1. TiN (100), bare, dimethylbis(methylcyclopentadienyl)hafnium adsorbed, 1.78 nm² cell: RPBE//r2SCAN+rVV10 (remark: not checked against measurements) molecular adsorption energy (negative if bound) 0.58 eV